MACE-MPA-0 (machine-learned potential) run on HfIr8 (I4/mmm) finished: elastic constant C44 = 199.5 GPa, Poisson's ratio νH in the Hill approximation = 0.286, longitudinal sound velocity vl (polycrystalline) = 5.191 km s⁻¹, polycrystalline transverse sound velocity = 2.844 km s⁻¹, Debye temperature (elastic) = 383.6 K
MACE-MPA-0 (machine-learned potential) run on Al2Te3 (I41md) finished: elastic constant C44 = 11.50 GPa, Poisson's ratio νH in the Hill approximation = 0.274, longitudinal sound velocity vl (polycrystalline) = 2.763 km s⁻¹, polycrystalline transverse sound velocity = 1.542 km s⁻¹, Debye temperature (elastic) = 154.4 K